[ωB97M-V//ωB97X-D3(BJ)] gaseous ZrH(iPr)3, name: hydridotriisopropylzirconium: change in the cation's energy on relaxing from the neutral's geometry (the cation is rearranged) = -0.91 eV
[ωB97M-V//ωB97X-D3(BJ)] gaseous Pt(NH2)(acac), name: (acetylacetonato)(amido)platinum: change in the cation's energy on relaxing from the neutral's geometry = -0.48 eV, change in the anion's energy on relaxing from the neutral's geometry = -0.72 eV
[ωB97M-V//ωB97X-D3(BJ)] gaseous Te(tBu)Cl, name: (tert-butyl)chlorotellurium: change in the cation's energy on relaxing from the neutral's geometry = -0.08 eV, change in the anion's energy on relaxing from the neutral's geometry = -1.15 eV
[ωB97M-V//ωB97X-D3(BJ)] gaseous GeH3(hmds), name: (bis(trimethylsilyl)amino)germane: change in the cation's energy on relaxing from the neutral's geometry = -0.54 eV
[ωB97M-V//ωB97X-D3(BJ)] gaseous NbCl5(NMe3), name: pentachloro(trimethylamine)niobium: change in the cation's energy on relaxing from the neutral's geometry (the cation is in loosely held pieces) = -2.09 eV, change in the anion's energy on relaxing from the neutral's geometry = -0.39 eV
[ωB97M-V//ωB97X-D3(BJ)] gaseous Sc(tBu)Cl2, name: (tert-butyl)dichloroscandium: change in the cation's energy on relaxing from the neutral's geometry (the cation is rearranged) = -0.74 eV, change in the anion's energy on relaxing from the neutral's geometry = -0.49 eV